Simulation summary

Formula, Case, Functional, Remark, Result
amorphous GaZnO_x (Ga/Zn = 2/1), "Ga atom (bonded to 5 O; to 4 O without the defect; 3.91 Å from the defect) at interstitial H (charge -1; as a hydroxyl; nearest metals Ga at 2.4 Å, Zn at 2.5 Å, Ga at 2.7 Å, Zn at 2.8 Å and Ga at 2.9 Å)", LAK on r2SCAN geometries, such values missed their lab check; a learned potential made the glass; metals trap two of the electrons; includes a lasting rearrangement of the glass, ⁷¹Ga C_Q 12.2 MHz
amorphous In-Ga oxide (In:Ga = 1:5), "Ga atom (bonded to 4 O; 2.22 Å from the defect) at interstitial H (charge -1; as a hydroxyl; nearest metals Ga at 2.2 Å, In at 2.6 Å, Ga at 2.8 Å, Ga at 2.8 Å and Ga at 3.1 Å)", r²SCAN, "such values missed their lab check; a learned potential made the glass; metals trap two of the electrons, and in HSE06 such forms are almost never as stable as charge +1; includes a lasting rearrangement of the glass", ⁷¹Ga C_Q -14.3 MHz; asymmetry parameter η of the electric field gradient tensor 0.57
amorphous InGaO_x (In/Ga = 1/2), "Ga atom (bonded to 4 O; 3.16 Å from the defect) at interstitial H (charge +1; as a hydroxyl; nearest metals In at 2.5 Å, In at 2.5 Å, In at 2.7 Å, Ga at 2.7 Å and Ga at 2.7 Å)", r²SCAN, such values missed their lab check; a learned potential made the glass, ⁷¹Ga C_Q 10.4 MHz; asymmetry parameter η of the electric field gradient tensor 0.39
a-Ga2O3, "Ga atom (bonded to 5 O; 3.32 Å from the defect) at an O vacancy with one H 2.5 Å away (charge -1; as H on metal; the missing O was bonded to 3 Ga; the metals nearest to the vacant site are Ga at 1.1 Å, Ga at 1.6 Å, Ga at 2.5 Å, Ga at 3.1 Å and Ga at 3.4 Å)", LAK on r2SCAN geometries, such values missed their lab check; a learned potential made the glass; metals trap two of the electrons, ⁷¹Ga C_Q -15.1 MHz
amorphous Ga-Zn oxide (Ga:Zn = 5:1), "Ga atom (bonded to 5 O; 3.12 Å from the defect) at interstitial H (charge -1; as a hydroxyl; nearest metals Ga at 2.2 Å, Zn at 2.5 Å, Ga at 2.5 Å, Ga at 2.7 Å and Ga at 3.1 Å)", r²SCAN, such values missed their lab check; a learned potential made the glass; metals trap two of the electrons; includes a lasting rearrangement of the glass, ⁷¹Ga C_Q -17.1 MHz; asymmetry parameter η of the electric field gradient tensor 0.51
amorphous In-Ga-Zn-O (In:Ga:Zn = 2:3:1), "Ga atom (bonded to 4 O; 2.86 Å from the defect) at interstitial H (charge -1; as a hydroxyl; nearest metals Ga at 2.3 Å, Zn at 2.5 Å, Zn at 2.8 Å, Ga at 2.9 Å and In at 2.9 Å)", LAK on r2SCAN geometries, "such values missed their lab check; a learned potential made the glass; it may ionize in a larger cell; metals trap two of the electrons, and in HSE06 such forms are almost never as stable as charge +1", ⁷¹Ga C_Q -13.7 MHz
amorphous In-Ga-Zn oxide (In:Ga:Zn = 1:4:1), "Ga atom (bonded to 4 O and 1 H; to 4 O without the defect; 1.76 Å from the defect) at interstitial H (charge -1; as H on metal; nearest metals Ga at 1.7 Å, Ga at 1.8 Å, Ga at 2.6 Å, Zn at 2.7 Å and In at 3.1 Å)", HSE06 on r2SCAN geometries, "such values missed their lab check; a learned potential made the glass; usually not the lowest form at this charge; the sign means little, as η is near 1", ⁷¹Ga C_Q -12.2 MHz